Formula; System; Functional; Remark; Result
ferroelectric Pca2_1 Hf₀.₅Zr₀.₅O₂(001) film sandwiched between Ta-terminated TaN(111) electrodes under short-circuit conditions; ordered alloy slab spanning 8 cation planes, NaCl-structure TaN constrained to the film's in-plane lattice, one domain, abrupt interfaces, 1/2 extra fluorine per outermost cation at the top interface, P referenced to cubic fluorite and pointing away from that interface; r²SCAN+rVV10; "not checked against measurements; an electrode reconstructed"; "out-of-plane zero-field polarization of the structure at the film center, relative to cubic fluorite 58.4 μC cm⁻²; mid-film electric displacement 59.5 μC cm⁻²; mid-film strain along the film normal, referenced to bulk with identical in-plane lattice constants -0.3 %"
wurtzite Al₀.₆₇Sc₀.₃₃N(0001) film sandwiched between two Mo(110) electrodes under short-circuit boundary conditions; 8 cation planes thick, ordered alloy with zigzag chains of the rarer cation, bcc Mo strained to fit the film, abrupt single-domain model, with 1/3 N removed for each outermost cation at its top interface, polarized toward the top interface; r²SCAN+rVV10; not checked against measurements; "zero-field out-of-plane polarisation of the structure at the film centre, referenced to the layered hexagonal structure 107.1 μC cm⁻²; mid-film electric displacement 107.0 μC cm⁻²; mid-film strain along the film normal, referenced to bulk with identical in-plane lattice constants 0.1 %; bulk-averaged out-of-plane polar cation–anion offset Δz_bulk 0.50 Å"
a shorted capacitor of polar (Pca21) Hf0.5Zr0.5O2 (001) on Ti-ended TiN(111) and under Pd(111); 8 cation planes thick, ordered alloy, rock-salt TiN and fcc Pd strained to fit the film, abrupt single-domain model, polarization counted from cubic fluorite, polarized away from the top interface; r²SCAN+rVV10; "not checked against measurements; the top electrode is strained by up to 5.4%; the film became distorted at an interface"; "out-of-plane zero-field polarization of the structure at the film center, relative to cubic fluorite 36.7 μC cm⁻²; mid-film electric displacement 32.2 μC cm⁻²; mid-film strain along the film normal, referenced to bulk with identical in-plane lattice constants 0.5 %"
a shorted capacitor of polar (Pca21) HfO2 (001) between W(110) electrodes; 8 cation planes thick, bcc W strained to fit the film, abrupt single-domain model, polarization counted from cubic fluorite, with 1 O added for each outermost cation at its top interface, polarized away from the top interface; r²SCAN+rVV10; not checked against measurements; "out-of-plane zero-field polarization of the structure at the film center, relative to cubic fluorite 56.2 μC cm⁻²; mid-film electric displacement 56.7 μC cm⁻²; mid-film strain along the film normal, referenced to bulk with identical in-plane lattice constants -0.2 %; bulk-averaged out-of-plane polar cation–anion offset Δz_bulk 0.29 Å"
shorted metal-insulator-metal capacitor with VN(001) electrodes and a wurtzite Al₀.₆₇Sc₀.₃₃N(0001) dielectric; 8 cation layers thick, ordered alloy with minority cations in zigzag chains, rock-salt VN strained to match the film, abrupt interfaces, single domain; r²SCAN+rVV10; not checked against measurements; "zero-field out-of-plane polarisation of the structure at the film centre, referenced to the layered hexagonal structure 99.6 μC cm⁻²; mid-film strain along the film normal, referenced to bulk with identical in-plane lattice constants -0.6 %; bulk-averaged out-of-plane polar cation–anion offset Δz_bulk 0.50 Å"
a shorted capacitor of polar (Pca21) ZrO2 (001) between Ti-ended TiN(111) electrodes; 8 cation planes thick, rock-salt TiN strained to fit the film, abrupt single-domain model, polarization counted from cubic fluorite, with 1/2 O added and 1/2 H added for each outermost cation at its top interface, polarized away from the top interface; r²SCAN+rVV10; "not checked against measurements; a band edge is near the Fermi level in r2SCAN+rVV10, so carriers may spill into the film"; "out-of-plane zero-field polarization of the structure at the film center, relative to cubic fluorite 47.4 μC cm⁻²; mid-film electric displacement 45.8 μC cm⁻²"
short-circuited Ru(0001)/wurtzite AlN(0001)/Ru(0001) capacitor; 16 cation planes, hcp Ru clamped to the film's in-plane lattice parameter, abrupt single-domain supercell; r²SCAN+rVV10; not checked against measurements; "zero-field out-of-plane polarisation of the structure at the film centre, referenced to the layered hexagonal structure 135.3 μC cm⁻²; mid-film strain along the film normal, referenced to bulk with identical in-plane lattice constants 0.0 %; bulk-averaged out-of-plane polar cation–anion offset Δz_bulk 0.59 Å"